{"compound": "Na4Te5U", "space_group": "I4/m", "method": "r2SCAN+rVV10", "average Bader charge of Na [e]": 0.84, "average Bader charge of U [e]": 1.78, "average Bader charge of Te [e]": -1.03}
{"compound": "BaF8Y2", "space_group": "I-42m", "method": "r2SCAN meta-GGA", "formation energy from the elements [eV/atom]": -4.29}
{"compound": "Ca2In2La2N", "space_group": "I4_1/amd", "method": "r2SCAN meta-GGA", "⟨ε2^inter⟩ (800–2500 nm)": 20}
{"compound": "AuMg4Sn2", "space_group": "Cmmm", "method": "r2SCAN meta-GGA", "400–700 nm absorption cross section per volume of a sphere in water in the small-particle limit [μm²/μm³]": 11, "700–1350 nm absorption cross section per volume of a sphere in water in the small-particle limit [μm²/μm³]": 5.4}
{"compound": "FeNi9In2", "space_group": "P4/mmm", "method": "r2SCAN meta-GGA", "average Bader volume of Fe [Å³]": 10.2, "average Bader volume of Ni [Å³]": 11.8, "average Bader volume of In [Å³]": 14.0}
{"compound": "Cu4Gd4K2S9", "space_group": "C2/m", "method": "r2SCAN meta-GGA", "maximum spin moment within an atomic sphere [Bohr magnetons]": 6.95}
{"compound": "Au14GaZn", "space_group": "Cmmm", "method": "r2SCAN meta-GGA", "real part ε1 of the complex permittivity for 633 nm light": -12, "ε″(633 nm)": 4.9}
{"compound": "Cu2NiY2", "space_group": "C2/m", "method": "r2SCAN meta-GGA", "formation energy from the elements [eV/atom]": -0.28}
{"compound": "Y3AsP2", "space_group": "I4/mmm", "method": "r2SCAN meta-GGA", "formation energy from the elements [eV/atom]": -1.85}
{"compound": "AuSnSr2", "space_group": "P2_1/m", "method": "r2SCAN meta-GGA", "DOS at EF [per eV per atom]": 0.56}
{"compound": "PW3", "space_group": "I-42m", "method": "r2SCAN meta-GGA", "real part ε1 of the complex permittivity for 633 nm light": -2.8, "ε″(633 nm)": 32}
{"compound": "NiPt5V4", "space_group": "P4/mmm", "method": "r2SCAN meta-GGA", "electric field gradient Vzz at Ni [×10²¹ V/m²]": -3.58, "quadrupole asymmetry parameter for nickel": 0.00, "absolute value of the nuclear quadrupole coupling constant of nickel [MHz]": 14.0, "Ni NQR frequency ν_NQR (highest line) [MHz]": 7.01}
{"compound": "C2Hf6N3", "space_group": "P-31m", "method": "r2SCAN meta-GGA", "real part ε1 of the complex permittivity for 633 nm light": 4.1, "ε″(633 nm)": 16}
{"compound": "LaNi2Ge", "space_group": "Pmma", "method": "r2SCAN meta-GGA", "electric field gradient Vzz at La [×10²¹ V/m²]": -2.69, "quadrupole asymmetry parameter for lanthanum": 0.10, "absolute value of the nuclear quadrupole coupling constant of lanthanum [MHz]": 13.4, "La NQR frequency ν_NQR (highest line) [MHz]": 2.86, "electric field gradient Vzz at Ge [×10²¹ V/m²]": 3.14, "quadrupole asymmetry parameter for germanium": 0.01}
{"compound": "Hf2SbZr", "space_group": "Cmcm", "method": "r2SCAN meta-GGA", "mean atomic volume [A^3/atom]": 22.5}
{"compound": "Co3La4O10", "space_group": "P2_1/c", "method": "r2SCAN+U", "slope of ln(magnetic moment) vs. ln(volume)": 0.62, "bulk modulus −V(∂P/∂V) [GPa]": 155}
{"compound": "C14H6N4O7", "space_group": "P21", "method": "r2SCAN+rVV10", "conduction-band effective mass [m_0]": 15.00}
{"compound": "Ca3FeCl8", "space_group": "C222", "method": "r2SCAN+U+rVV10 shifted to the HSE06 gap", "RI at 589 nm (along a)": 1.70, "index of refraction along b at a wavelength of 589 nm": 1.72, "refractive index nc at 589 nm": 1.72}
{"compound": "BaCu2Te2", "space_group": "Fddd", "method": "r2SCAN+rVV10", "valence-band separation Ev1 − Ev2 [eV]": 0.12}
{"compound": "Bi2SSr4", "space_group": "Cmce", "method": "r2SCAN+rVV10 shifted to the HSE06 gap", "refractive index extrapolated to infinite wavelength": 2.95, "ε∞": 8.71, "real part of the complex refractive index at 589 nm": 3.59, "double refraction at long wavelengths": 0.159, "birefringence at 589 nm": 0.483, "E_onset (direct absorption, α = 1/μm) [eV]": 1.22}
{"compound": "Ge4Mn4Sr3", "space_group": "I-43m", "method": "r2SCAN meta-GGA", "Sr 4d contribution to N(EF) in states per eV per Sr atom": 0.074, "Mn 3d contribution to N(EF) in states per eV per Mn atom": 0.16, "Ge 4s contribution to N(EF) in states per eV per Ge atom": 0.009, "Ge 4p contribution to N(EF) in states per eV per Ge atom": 0.16}
{"compound": "AsRhSr2", "space_group": "Amm2", "method": "r2SCAN+rVV10", "n(Rh 4d) per atom summed over filled states": 8.9, "occupied Rh 4d band center relative to the Fermi level [eV]": -1.92, "n(As 4s) per atom summed over filled states": 1.7, "occupied As 4s band center relative to the Fermi level [eV]": -11.05, "n(As 4p) per atom summed over filled states": 4.4, "occupied As 4p band center relative to the Fermi level [eV]": -3.05}
{"compound": "CN3Ti4", "space_group": "P2/c", "method": "r2SCAN meta-GGA", "average Bader charge of Ti [e]": 1.84, "average Bader charge of C [e]": -1.96, "average Bader charge of N [e]": -1.79}
{"compound": "B4NiO10Sc2", "space_group": "P2_1/c", "method": "r2SCAN+U", "shear modulus G [GPa]": 135, "Young's modulus (Y) [GPa]": 333, "lateral contraction ratio ν": 0.24, "ρ [g/cm³]": 4.14, "bulk modulus −V(∂P/∂V) [GPa]": 209, "elastic anisotropy index Aᵁ": 0.13}
{"compound": "MgNY3", "space_group": "R-3c", "method": "r2SCAN meta-GGA", "shear modulus G [GPa]": 51.8, "Young's modulus (Y) [GPa]": 125, "lateral contraction ratio ν": 0.21, "ρ [g/cm³]": 4.37, "bulk modulus −V(∂P/∂V) [GPa]": 72.5, "elastic anisotropy index Aᵁ": 0.12}
{"compound": "Zr2CoAl3", "space_group": "P63/mmc", "method": "r2SCAN meta-GGA", "ε″ (interband, 0.5 eV)": 43, "ε″ (interband, 0.75 eV)": 53, "ε″ (interband, 1 eV)": 42, "ε″ (interband, 1.25 eV)": 32, "ε″ (interband, 1.5 eV)": 22, "ε″ (interband, 2 eV)": 22}
{"compound": "Cl6CuZn2", "space_group": "C2/c", "method": "r2SCAN+U+rVV10", "formation energy from the elements [eV/atom]": -1.10}
{"compound": "CaGaIr2La", "space_group": "Imm2", "method": "r2SCAN meta-GGA", "n(La 5d) per atom summed over filled states": 2.3, "occupied La 5d band center relative to the Fermi level [eV]": -2.64, "n(La 4f) per atom summed over filled states": 0.2, "occupied La 4f band center relative to the Fermi level [eV]": -1.88, "n(Ir 5d) per atom summed over filled states": 8.2, "occupied Ir 5d band center relative to the Fermi level [eV]": -2.36}
{"compound": "InNaO6Se2", "space_group": "Pnma", "method": "r2SCAN meta-GGA", "conduction-band density-of-states effective mass [m_0]": 1.0, "300 K effective density of conduction-band states NC [cm^-3]": 2.5e+19, "energy distance from the lowest conduction band to the next [eV]": 0.04, "mh* [m_0]": 3.6, "valence-band density-of-states effective mass [m_0]": 8.5, "VB effective density of states at 300 K [cm^-3]": 6.3e+20}
{"compound": "Cu2O4Sb2ScSe2", "space_group": "I4/mmm", "method": "r2SCAN+rVV10", "electric field gradient Vzz at O [×10²¹ V/m²]": 5.98, "quadrupole asymmetry parameter for oxygen": 0.87, "absolute value of the nuclear quadrupole coupling constant of oxygen [MHz]": 3.70, "O NQR frequency ν_NQR (highest line) [MHz]": 1.00}
{"compound": "rossite (CaV2O6·4H2O)", "method": "r2SCAN meta-GGA", "formation energy from the elements [eV/atom]": -1.80}
{"compound": "cubic quadruple perovskite Mn7O12Pb", "method": "r2SCAN+U", "electric field gradient Vzz at Pb [×10²¹ V/m²]": 0.00, "electric field gradient Vzz at O [×10²¹ V/m²]": -7.75, "quadrupole asymmetry parameter for oxygen": 0.62, "absolute value of the nuclear quadrupole coupling constant of oxygen [MHz]": 4.80, "O NQR frequency ν_NQR (highest line) [MHz]": 1.35}